## Mo (space group Im-3m), ordered alloy with Se on 1 of 16 Mo sites, neutral Mo15Se cell of symmetry Pm-3m, in tension along [100], other stresses relaxed
r2SCAN results
Cauchy stress at 1% tensile strain: 3.06 GPa
Cauchy stress at 2.5% tensile strain: 7.29 GPa
Cauchy stress at 5% tensile strain: 13.6 GPa
Cauchy stress at 7.5% tensile strain: 18.9 GPa
Cauchy stress at 10% tensile strain: 22.8 GPa
Cauchy stress at 12.5% tensile strain: 24.9 GPa

## RuSi (space group Pm-3m), in tension along [211], other stresses relaxed
r2SCAN results
Cauchy stress at 1% tensile strain: 2.37 GPa
Cauchy stress at 2.5% tensile strain: 6.04 GPa
Cauchy stress at 5% tensile strain: 11.5 GPa